With harmonic transition-state theory on r2SCAN+rVV10//rev-vdW-DF2, we obtain for the reaction MoO2Br2* + SiI3* → MoO2Br* + SiBrI3* on the Si-terminated Mo5Si3(110) surface (remark: the same calculation in rev-vdW-DF2 missed its lab check on barriers; close to its periodic image, so may depend on the cell's size; the barrier may be far too high, as the top wasn't joined to the reactant; no saddle, as the path falls straight to the products) a log₁₀(k1/s⁻¹), forward step, per site with θ = 1 for each adsorbed reactant, T = 200 °C of 5.1, a log₁₀(k1/s⁻¹), forward step, per site with θ = 1 for each adsorbed reactant, T = 300 °C of 6.6, a log₁₀(k1/s⁻¹), forward step, per site with θ = 1 for each adsorbed reactant, T = 400 °C of 7.7 and a common logarithm of the rate constant of the back reaction in s⁻¹ per site, at 300 °C and unit coverages of 3.0. Calculations on the gas-phase ligand-exchange reaction Co(acac)2 + SiCl4 → Co(acac)Cl + SiCl3OC(CH3)(CHC(CH3)(O)) (acac: acetylacetonate) with ωB97M-V//ωB97X-D3(BJ) (remark: not checked against measurements) yield a quartet-path TS enthalpy at 298 K, elementary step 1 of 2, from separated reactants of 24.2 kJ/mol. With PBEsol, we obtain for Si substituting for Ni at the coincidence interface of Si-terminated NiSi2(111) with O-terminated α-quartz SiO2(0001) (0.88 nm² per antisite atom, 7:4 surface unit cells, rotation angle 19.1°, misfit strains of 2.4% and 2.4% taken up by SiO2) (remark: not checked against measurements; an idealized interface, with no sites tried inside the SiO2; the partner has distorted) an E_seg at the most stable segregation site, relative to a substitutional site in bulk NiSi2 (negative if bound) of -0.91 eV. Calculations on N/MgO(100) (single adatom, bare surface) with transition-state theory on HSE06//r2SCAN+rVV10 with r2SCAN+rVV10's prefactor (remark: the same calculation in r2SCAN+rVV10 missed its lab check on barriers; assumes that the spin changes freely along the path) yield a hopping rate per path in the easiest direction at 25 °C of 2.1 s⁻¹, a hopping rate per path in the easiest direction at 100 °C of 1500 s⁻¹, a hopping rate per path in the easiest direction at 250 °C of 2.6e+06 s⁻¹ and a hopping rate per path in the easiest direction at 400 °C of 1.7e+08 s⁻¹. With rev-vdW-DF2, we obtain for AlI2 adsorbed on Al/Co-terminated CoAl(110) precovered with 6.6 Cl per nm² (0.91 nm² cell) (remark: this method missed its lab check on clean surfaces; an adsorbed state may be short-lived; a bond is so stretched that an adsorbate may be little more than its pieces) a ΔΔE_ads vs. clean surface (positive = weaker binding) of 1.19 eV. With rev-vdW-DF2, we obtain for the reaction Sc(MeCp)3* → Sc(cyclo[C(CH2)CHCHCHCH])(MeCp)2* + H* on Al/Sc-terminated Al3Sc(111) precovered with 6.9 CH3 per nm² (surface cell area 2.03 nm²) (remark: this method missed its lab check on clean surfaces' barriers; the surface itself rearranges; the layer rearranges into a higher form than its reference, and a lower one may exist; it binds differently on the clean surface) an ETS(covered) − ETS(clean), both relative to the gas phase of 1.22 eV. With DD-r2SCAN, we obtain for Ta on Hf's site next to Y on Hf's site in HfO2 (Pca21) (in its lowest form at each charge) (remark: not checked against measurements) a (+/0) thermodynamic transition level above the valence band edge of 0.85 eV, a pressure dependence of the (+1/0) level above EV, d(ET − EV)/dP of -4 meV/GPa and a shift per unit pressure of the (+1/0) trap depth measured from the conduction band edge, EC − ET of 15 meV/GPa. With ωB97M-V/SMD//B3LYP-D4, we obtain for the aqueous-phase Si-O bond breaking of the silylated oxide or low-k film cluster model Si(CH2Cl)(CH3)2-OSiH3 by H3PO4 (microsolvated by 3 additional H2O, c(etchant) = 1 mol/L, direct path without an adduct) (remark: this method missed its lab check; the change with temperature is unreliable) a Gibbs free energy barrier at 80 °C (largest rise from the reactants or any preceding minimum) of 114.7 kJ/mol, a lg(k/s⁻¹) per bond from Eyring theory at 80 °C and c(etchant) = 1 mol/L of -4.1, a Gibbs free energy barrier at 160 °C (largest rise from the reactants or any preceding minimum) of 131.6 kJ/mol and a lg(k/s⁻¹) per bond from Eyring theory at 160 °C and c(etchant) = 1 mol/L of -2.9.